Calculated properties

crystal; symmetry; system; method; remark; result
AgSmS2; R-3m; -; MACE-MPA-0 (machine-learned potential); -; "shear modulus (Hill average) 15.33 GPa; Young's modulus (Hill average) 42.21 GPa; elastic constant C11 105.8 GPa; elastic constant C12 49.89 GPa; elastic constant C13 39.49 GPa; elastic constant C33 64.35 GPa"
orthorhombic MgHg₂Te₃; Cmc2₁; -; PET-MAD-S 1.6+D3(BJ) (machine-learned potential); -; "shear modulus (Hill average) 12.16 GPa; Young's modulus (Hill average) 33.14 GPa; Poisson's ratio (Hill average) 0.362; longitudinal speed of sound in a polycrystal 2.940 km/s; transverse speed of sound in a polycrystal 1.366 km/s; elastic Debye temperature 141.0 K"
KBiSn2O6; R3; -; DFT-r2SCAN; -; "shear modulus (Hill average) 72.62 GPa; Young's modulus (Hill average) 184.5 GPa; elastic constant C11 250.7 GPa; elastic constant C12 115.0 GPa; elastic constant C13 71.12 GPa"
orthorhombic Cs₃AsO₄; Imm2; -; MACE-MPA-0+D3(BJ) (machine-learned potential); -; "shear modulus (Hill average) 8.14 GPa; Young's modulus (Hill average) 22.08 GPa; Poisson's ratio (Hill average) 0.355; longitudinal speed of sound in a polycrystal 2.802 km/s; transverse speed of sound in a polycrystal 1.327 km/s; elastic Debye temperature 153.8 K"
monoclinic Co₃Cu₂Al; C2/m; -; EAM (force field); doubtful: it relaxed to a cell whose proportions differ from the given one's by over 8%; "shear modulus (Hill average) 40.18 GPa; Young's modulus (Hill average) 106.0 GPa; Poisson's ratio (Hill average) 0.320; longitudinal speed of sound in a polycrystal 4.480 km/s; transverse speed of sound in a polycrystal 2.306 km/s; elastic Debye temperature 334.7 K"
hexagonal ZrW₂AlC₂; P6₃/mmc; -; PET-OMat-S (machine-learned potential); -; "shear modulus (Hill average) 114.5 GPa; Young's modulus (Hill average) 292.1 GPa; elastic constant C11 351.7 GPa; elastic constant C12 139.6 GPa; elastic constant C13 163.7 GPa; elastic constant C33 312.6 GPa"
B4NP2As; Pm; -; GFN1-xTB (tight binding); -; "shear modulus (Hill average) 104.5 GPa; Young's modulus (Hill average) 264.2 GPa; Poisson's ratio (Hill average) 0.264; Vickers hardness (empirical estimate) 15.78 GPa; longitudinal speed of sound in a polycrystal 9.287 km/s; transverse speed of sound in a polycrystal 5.256 km/s"
trigonal Mo₃Si₅C₈; P3m1; -; MACE-MPA-0 (machine-learned potential); -; "shear modulus (Hill average) 95.20 GPa; Young's modulus (Hill average) 241.4 GPa; elastic constant C11 312.2 GPa; elastic constant C12 85.89 GPa; elastic constant C13 107.8 GPa; elastic constant C33 335.3 GPa"
trigonal ordered CdAuAs₀.₅Sb₀.₅; P3m1; -; MACE-MPA-0 (machine-learned potential); -; "shear modulus (Hill average) 6.54 GPa; Young's modulus (Hill average) 18.97 GPa; elastic constant C11 77.39 GPa; elastic constant C12 73.12 GPa; elastic constant C13 52.04 GPa; elastic constant C33 66.48 GPa"
tetragonal Al₄CN₂S; I4̄2m; -; DFT-r2SCAN; -; "shear modulus (Hill average) 100.3 GPa; Young's modulus (Hill average) 248.9 GPa; elastic constant C11 249.7 GPa; elastic constant C12 115.8 GPa; elastic constant C13 120.8 GPa"
In3GaAs3Sb; P4/mmm; -; PET-OMAD-S (machine-learned potential); -; "shear modulus (Hill average) 20.92 GPa; Young's modulus (Hill average) 56.28 GPa; elastic constant C11 91.19 GPa; elastic constant C12 72.94 GPa; elastic constant C13 20.41 GPa; elastic constant C33 135.8 GPa"
hexagonal Ag₁₂Al₅In; P6̄2m; -; MACE-MPA-0 (machine-learned potential); -; "shear modulus (Hill average) 28.85 GPa; Young's modulus (Hill average) 77.81 GPa; elastic constant C11 135.9 GPa; elastic constant C12 71.06 GPa; elastic constant C13 58.34 GPa; elastic constant C33 125.0 GPa"
trigonal ordered Cd₀.₈₇₅Zn₀.₁₂₅S₀.₇₅Se₀.₂₅; P3m1; -; SevenNet-0 (machine-learned potential); -; "shear modulus (Hill average) 12.27 GPa; Young's modulus (Hill average) 34.02 GPa; elastic constant C11 67.78 GPa; elastic constant C12 43.21 GPa; elastic constant C13 36.21 GPa; elastic constant C33 84.21 GPa"
Sc2Ti2CdSb; I4mm; -; SevenNet-l3i5 (machine-learned potential); -; "shear modulus (Hill average) 18.78 GPa; Young's modulus (Hill average) 52.26 GPa; elastic constant C11 91.22 GPa; elastic constant C12 76.99 GPa; elastic constant C13 69.62 GPa; elastic constant C33 105.8 GPa"
Ni4SiGe; Pmn21; -; SevenNet-0 (machine-learned potential); -; "shear modulus (Hill average) 34.64 GPa; Young's modulus (Hill average) 96.76 GPa; Poisson's ratio (Hill average) 0.397; longitudinal speed of sound in a polycrystal 4.987 km/s; transverse speed of sound in a polycrystal 2.063 km/s; elastic Debye temperature 308.7 K"
AgIn5; Cmmm; -; PET-OMat-S (machine-learned potential); doubtful: it relaxed to a cell whose proportions differ from the given one's by over 8%; "shear modulus (Hill average) 6.42 GPa; Young's modulus (Hill average) 18.17 GPa; Poisson's ratio (Hill average) 0.415; longitudinal speed of sound in a polycrystal 2.446 km/s; transverse speed of sound in a polycrystal 0.933 km/s; elastic Debye temperature 106.9 K"
tetragonal ordered Mg₀.₅Hg₀.₅SnP₂; I4̄; -; PBEsol+D3; -; "shear modulus (Hill average) 28.93 GPa; Young's modulus (Hill average) 76.54 GPa; elastic constant C11 95.90 GPa; elastic constant C12 61.28 GPa; elastic constant C13 59.59 GPa"
CdAl2O4; P-42m; -; DFT-PBEsol; -; "shear modulus (Hill average) 37.51 GPa; Young's modulus (Hill average) 101.0 GPa; elastic constant C11 135.5 GPa; elastic constant C12 110.1 GPa; elastic constant C13 79.84 GPa"
Xe; P63/mmc; at 1.5 GPa; r2SCAN+D3(BJ); -; "shear modulus (Hill average) 5.52 GPa; Young's modulus (Hill average) 14.30 GPa; elastic constant C11 19.64 GPa; elastic constant C12 9.06 GPa; elastic constant C13 6.21 GPa"
hexagonal V₃Ir₃Ge₂Si; P6̄2m; -; PET-OMat-S (machine-learned potential); -; "shear modulus (Hill average) 84.57 GPa; Young's modulus (Hill average) 219.6 GPa; elastic constant C11 315.4 GPa; elastic constant C12 123.8 GPa; elastic constant C13 130.1 GPa; elastic constant C33 246.2 GPa"
Sc2Co3In; P63/mmc; -; PET-OMat-S (machine-learned potential); doubtful: it relaxed to a cell whose proportions differ from the given one's by over 8%; "shear modulus (Hill average) 28.86 GPa; Young's modulus (Hill average) 79.79 GPa; elastic constant C11 173.9 GPa; elastic constant C12 70.60 GPa; elastic constant C13 86.96 GPa; elastic constant C33 182.7 GPa"
AtIBr2; Cmc21; -; PET-MAD-S 1.6+D3(BJ) (machine-learned potential); doubtful: it relaxed to a cell whose proportions differ from the given one's by over 8%; "shear modulus (Hill average) 3.08 GPa; Young's modulus (Hill average) 7.99 GPa; Poisson's ratio (Hill average) 0.296"
tetragonal Cr₃Pt₁₂Al; P4/mmm; -; PET-OMat-S (machine-learned potential); -; "shear modulus (Hill average) 81.19 GPa; Young's modulus (Hill average) 215.0 GPa; elastic constant C11 280.3 GPa; elastic constant C12 164.5 GPa; elastic constant C13 165.7 GPa; elastic constant C33 283.9 GPa"
TaNb2Si3Ge3; C2; -; SevenNet-l3i5 (machine-learned potential); -; "shear modulus (Hill average) 79.07 GPa; Young's modulus (Hill average) 201.3 GPa; Poisson's ratio (Hill average) 0.273; longitudinal speed of sound in a polycrystal 5.663 km/s; transverse speed of sound in a polycrystal 3.164 km/s; elastic Debye temperature 419.5 K"
NaSbSe2; R-3m; -; DFT-PBEsol; -; "shear modulus (Hill average) 23.01 GPa; Young's modulus (Hill average) 57.79 GPa; elastic constant C11 81.64 GPa; elastic constant C12 23.53 GPa; elastic constant C13 24.43 GPa"
Nb2MoIrO8; Imm2; -; PET-OMat-S (machine-learned potential); -; "shear modulus (Hill average) 85.32 GPa; Young's modulus (Hill average) 224.5 GPa; Poisson's ratio (Hill average) 0.316; longitudinal speed of sound in a polycrystal 6.790 km/s; transverse speed of sound in a polycrystal 3.524 km/s; elastic Debye temperature 511.1 K"
monoclinic Co₂PdFe₂; C2/m; -; PET-OMat-S (machine-learned potential); -; "shear modulus (Hill average) 62.84 GPa; Young's modulus (Hill average) 168.4 GPa; Poisson's ratio (Hill average) 0.340; longitudinal speed of sound in a polycrystal 5.345 km/s; transverse speed of sound in a polycrystal 2.633 km/s; elastic Debye temperature 381.2 K"
rhombohedral Sc₄RuPd₂Zn; R3̄m; -; PET-OMat-S (machine-learned potential); -; "shear modulus (Hill average) 44.10 GPa; Young's modulus (Hill average) 115.8 GPa; elastic constant C11 163.1 GPa; elastic constant C12 80.13 GPa; elastic constant C13 68.65 GPa; elastic constant C33 170.0 GPa"
trigonal ordered W₀.₅Mo₀.₅Si₂C₃; P3m1; -; SevenNet-0 (machine-learned potential); -; "shear modulus (Hill average) 69.45 GPa; Young's modulus (Hill average) 188.1 GPa; elastic constant C11 297.8 GPa; elastic constant C12 141.9 GPa; elastic constant C13 172.1 GPa; elastic constant C33 403.4 GPa"
rhombohedral Sr₃Bi₂Se₄Te₂; R3̄m; lattice fixed to that of Sr₃Bi₂S₄Te₂; r2SCAN+D3(BJ); -; "shear modulus (Hill average) 30.29 GPa; Young's modulus (Hill average) 77.17 GPa; elastic constant C11 100.1 GPa; elastic constant C12 30.91 GPa; elastic constant C13 42.88 GPa"
hexagonal Hf₄AuCuC₂; P6̄m2; -; MACE-MPA-0 (machine-learned potential); -; "shear modulus (Hill average) 44.74 GPa; Young's modulus (Hill average) 119.9 GPa; elastic constant C11 222.8 GPa; elastic constant C12 82.89 GPa; elastic constant C13 80.39 GPa; elastic constant C33 192.0 GPa"
Lu2ScAuO6; P-1; -; SevenNet-0 (machine-learned potential); -; "shear modulus (Hill average) 66.45 GPa; Young's modulus (Hill average) 173.8 GPa; Poisson's ratio (Hill average) 0.308; longitudinal speed of sound in a polycrystal 5.133 km/s; transverse speed of sound in a polycrystal 2.705 km/s; elastic Debye temperature 387.2 K"